First-principles data

We ran PBE on ScNbFe4 (P-6m2) (P = 7.5 GPa) and found that its a is 4.798 angstrom, its cell length c is 7.818 angstrom, its density is 7.697 g/cm³, its average nearest-neighbor distance ⟨dNN⟩ is 2.520 angstrom, its shortest Fe nearest-neighbour distance is 2.367 angstrom and its longest Fe bond length in the first coordination shell is 2.431 angstrom. We ran HSE06@PBE on Mg2BeZn3Te6 (P3m1) and found that its calculated Eg is 2.4 eV.